Simulation summary

* (101) face of alpha-cristobalite SiO₂ carrying 4.9 hydroxyls per square nanometre as single silanols, C atom (in C4H11O3Si; bonded to 3 H and C; one of 2 alike) of the adsorbed product of the step O-Si(OEt)3* + H2O → O-Si(OH)(OEt)2* + EtOH (earlier: Si(OEt)4 binds at O-H and loses OEt as EtOH), coverage 0.61 per nm²: r²SCAN ΔSCF on r²SCAN+rVV10 geometries (remark: not checked against measurements; the product may have lower forms) core-level C 1s binding-energy shift (relative to C bonded to 3 H and C in gaseous Si(OEt)4) -0.21 eV, initial-state part of the C 1s shift (relative to C bonded to 3 H and C in gaseous Si(OEt)4) 0.44 eV, final-state (screening) part of the C 1s shift (relative to C bonded to 3 H and C in gaseous Si(OEt)4) -0.65 eV